Calculated properties

Sr3AuN (Pm-3m) by PET-OMAD-S (machine-learned potential) -> shear modulus (Hill average) 24.07 GPa, Young's modulus (Hill average) 60.94 GPa, elastic constant C11 88.42 GPa, elastic constant C12 20.88 GPa, elastic constant C44 19.14 GPa, Poisson's ratio (Hill average) 0.266
CdInGaSnAs4 (I-4) by rev-vdW-DF2 -> shear modulus (Hill average) 14.35 GPa, Young's modulus (Hill average) 39.34 GPa, highest zone-centre vibration of the computed cell 227.5 cm⁻¹, energy of mixing from CdIn2SnAs4 and CdGa2SnAs4 in the I-42m structure -2.281 meV/atom, Poisson's ratio (Hill average) 0.371, longitudinal speed of sound in a polycrystal 3.641 km/s
Ag2HgGeSe4 (I-4) by PBEsol -> shear modulus (Hill average) 14.48 GPa, Young's modulus (Hill average) 39.99 GPa, elastic constant C11 68.28 GPa, elastic constant C12 50.26 GPa, elastic constant C13 50.28 GPa, elastic constant C33 65.69 GPa
Al5As3Sb2 (I-4m2) by PET-OMAD-S+D3(BJ) (machine-learned potential) -> shear modulus (Hill average) 31.33 GPa, Young's modulus (Hill average) 80.78 GPa, elastic constant C11 110.2 GPa, elastic constant C12 29.98 GPa, elastic constant C13 51.00 GPa, elastic constant C33 90.55 GPa
ScNb2Pt6Ni3 (C2/m) by SevenNet-l3i5 (machine-learned potential) -> shear modulus (Hill average) 55.16 GPa, Young's modulus (Hill average) 151.9 GPa, highest zone-centre vibration of the computed cell 240.5 cm⁻¹, energy of mixing from ScPt2Ni and NbPt2Ni in the P4/mmm structure -23.64 meV/atom, Poisson's ratio (Hill average) 0.377, longitudinal speed of sound in a polycrystal 4.390 km/s
Ag4Cd2Si2Se7S (Pm) by PET-OMat-S (machine-learned potential) -> shear modulus (Hill average) 14.71 GPa, Young's modulus (Hill average) 39.91 GPa, highest zone-centre vibration of the computed cell 450.7 cm⁻¹, energy of mixing from Ag2CdSiS4 and Ag2CdSiSe4 in the Pmn21 structure -0.873 meV/atom, Poisson's ratio (Hill average) 0.356, longitudinal speed of sound in a polycrystal 3.569 km/s
C3Ge2Si (Imm2) by PBEsol -> shear modulus (Hill average) 140.0 GPa, Young's modulus (Hill average) 333.8 GPa, Poisson's ratio (Hill average) 0.192, longitudinal speed of sound in a polycrystal 8.617 km/s, transverse speed of sound in a polycrystal 5.319 km/s
MgPdZn2 (I4/mmm) by PET-MAD-S 1.6 (machine-learned potential) -> shear modulus (Hill average) 28.12 GPa, Young's modulus (Hill average) 76.60 GPa, elastic constant C11 106.8 GPa, elastic constant C12 100.8 GPa, elastic constant C13 70.49 GPa, elastic constant C33 135.1 GPa
Ga2SnTe (I-42d) by PET-OMat-S (machine-learned potential) -> shear modulus (Hill average) 19.22 GPa, Young's modulus (Hill average) 48.82 GPa, elastic constant C11 52.23 GPa, elastic constant C12 28.20 GPa, elastic constant C13 26.03 GPa, elastic constant C33 53.80 GPa
TaNb3As4P4 (P1) by PBEsol -> shear modulus (Hill average) 101.5 GPa, Young's modulus (Hill average) 248.9 GPa, highest zone-centre vibration of the computed cell 373.2 cm⁻¹, energy of mixing from NbAsP and TaAsP in the C2/m structure -0.429 meV/atom, Poisson's ratio (Hill average) 0.226, longitudinal speed of sound in a polycrystal 6.267 km/s
Y2NiZn (P4/mmm) by MACE-MPA-0 (machine-learned potential) -> shear modulus (Hill average) 28.13 GPa, Young's modulus (Hill average) 73.97 GPa, elastic constant C11 108.1 GPa, elastic constant C12 47.25 GPa, elastic constant C13 50.86 GPa, elastic constant C33 87.13 GPa
SrMgBiH (P4/nmm) by PBEsol -> shear modulus (Hill average) 26.02 GPa, Young's modulus (Hill average) 62.99 GPa, elastic constant C11 83.51 GPa, elastic constant C12 15.66 GPa, elastic constant C13 22.60 GPa
PbZnS2 (R-3m) by PBEsol -> shear modulus (Hill average) 23.55 GPa, Young's modulus (Hill average) 64.06 GPa, elastic constant C11 99.02 GPa, elastic constant C12 65.72 GPa, elastic constant C13 58.65 GPa, elastic constant C33 124.4 GPa
Ca2Ag3 (P-3m1) by PET-MAD-S 1.6 (machine-learned potential) -> shear modulus (Hill average) 6.84 GPa, Young's modulus (Hill average) 18.70 GPa, elastic constant C11 58.96 GPa, elastic constant C12 48.13 GPa, elastic constant C13 26.15 GPa, elastic constant C33 15.99 GPa
GeSnO4 (Cmmm) by PBEsol -> shear modulus (Hill average) 105.1 GPa, Young's modulus (Hill average) 270.4 GPa, Poisson's ratio (Hill average) 0.286, longitudinal speed of sound in a polycrystal 7.318 km/s, transverse speed of sound in a polycrystal 4.008 km/s
YScN2 (P3m1) by PET-OMat-S (machine-learned potential) -> shear modulus (Hill average) 127.0 GPa, Young's modulus (Hill average) 305.3 GPa, elastic constant C11 340.0 GPa, elastic constant C12 91.70 GPa, elastic constant C13 78.87 GPa, elastic constant C33 356.1 GPa
SrCu2GaSn (Imm2) by PET-MAD-S 1.6 (machine-learned potential) -> shear modulus (Hill average) 32.79 GPa, Young's modulus (Hill average) 83.85 GPa, Poisson's ratio (Hill average) 0.279, longitudinal speed of sound in a polycrystal 4.027 km/s, transverse speed of sound in a polycrystal 2.231 km/s, elastic Debye temperature 271.1 K
In6P3As2Sb (P-4m2) by PBEsol -> shear modulus (Hill average) 26.87 GPa, Young's modulus (Hill average) 69.80 GPa, elastic constant C11 98.53 GPa, elastic constant C12 29.82 GPa, elastic constant C13 45.65 GPa, elastic constant C33 81.57 GPa
LaZnGa (P4/nmm) by PET-OMAD-S (machine-learned potential) -> shear modulus (Hill average) 25.88 GPa, Young's modulus (Hill average) 68.28 GPa, elastic constant C11 128.9 GPa, elastic constant C12 5.43 GPa, elastic constant C13 43.04 GPa, elastic constant C33 132.7 GPa
HfTi2Zn3 (P4/mmm) by PBEsol -> shear modulus (Hill average) 51.79 GPa, Young's modulus (Hill average) 136.7 GPa, elastic constant C11 151.4 GPa, elastic constant C12 113.3 GPa, elastic constant C13 114.6 GPa, elastic constant C33 152.3 GPa
MgZn4S2Se3 (R3m) by MACE-MPA-0 (machine-learned potential) -> shear modulus (Hill average) 25.13 GPa, Young's modulus (Hill average) 65.99 GPa, elastic constant C11 99.68 GPa, elastic constant C12 42.23 GPa, elastic constant C13 34.21 GPa, elastic constant C33 108.1 GPa
Ta2Nb2CN (P3m1) by PET-OMat-S (machine-learned potential) -> shear modulus (Hill average) 91.07 GPa, Young's modulus (Hill average) 241.3 GPa, elastic constant C11 382.2 GPa, elastic constant C12 127.7 GPa, elastic constant C13 160.8 GPa, elastic constant C33 406.3 GPa
ZrNiCu4 (F-43m) by PET-OMat-S (machine-learned potential) -> shear modulus (Hill average) 50.79 GPa, Young's modulus (Hill average) 136.0 GPa, elastic constant C11 208.1 GPa, elastic constant C12 106.3 GPa, elastic constant C44 50.73 GPa, Poisson's ratio (Hill average) 0.338
In2AsSb (P-4m2) by PET-OMAD-S (machine-learned potential) -> shear modulus (Hill average) 21.52 GPa, Young's modulus (Hill average) 55.72 GPa, elastic constant C11 79.18 GPa, elastic constant C12 19.83 GPa, elastic constant C13 36.16 GPa, elastic constant C33 64.22 GPa